Simulation summary

Within HSE06, Mg3Zn2O5 (R-3m) is found to have a calculated electronic band gap of 4.43 eV.

AlN (No. 194) was studied in PBE, where its calculated electronic band gap equals 4.85 eV. In experiments on AlN (wurtzite, P63mc), the band gap is 6.0 eV (300 K).

Within LDA, AlB5As6 (Amm2) is found to have a calculated electronic band gap of 0.00 eV.

AlMoGe (No. 153) (+1.2% biaxial strain in the (0001) plane) was studied in LDA, where its calculated electronic band gap equals 0.00 eV.

CuCdO2 (P4/nmm) was studied in SCAN, where its calculated electronic band gap equals 0.00 eV.

Within HSE06@PBE, Mo$_4$S$_7$Se (No. 156) (at 4 GPa) is found to have a calculated electronic band gap of 0.85 eV.

Pb$_2$STe (No. 123) was studied in SCAN, where its calculated electronic band gap equals 0.15 eV.

GaBN$_2$ (No. 156) was studied in HSE06@PBE, where its calculated electronic band gap equals 2.17 eV.

pre-perovskite TiPbO$_3$ (+0.75% biaxial strain in the (001) plane) was studied in PBE, where its calculated electronic band gap equals 2.41 eV.

MnRhGe (P-62m) was studied in WC, where its calculated electronic band gap equals 0.00 eV.

SiGe (No. 51) (-1% biaxial strain in the (010) plane) was studied in GFN1-xTB (tight binding), where its calculated electronic band gap equals 0.00 eV. When Si0.5Ge0.5 (alloy, amorphous) is measured, the optical gap is 1.43 eV (film, hydrogenated a-Si,Ge:H, about 50 at.% Ge, magnetron sputtered, Tauc plot).

Within LDA, InZnAu$_2$ (No. 187) (at 0.5 GPa) is found to have a calculated electronic band gap of 0.00 eV.

Zn$_6$HgCdS$_8$ (No. 156) was studied in PBE+D3(BJ), where its calculated electronic band gap equals 0.91 eV.

SnZnF$_6$ (No. 6) (-3% biaxial strain in the (100) plane) was studied in PBE0@PBE, where its calculated electronic band gap equals 4.87 eV.

ScGe$_2$SbTe$_5$ (No. 156) (+1.2% uniaxial strain along [11-20]) was studied in rev-vdW-DF2, where its calculated electronic band gap equals 0.38 eV.

Within HSE06, a sheet of SnSSe is found to have a calculated electronic band gap of 1.72 eV.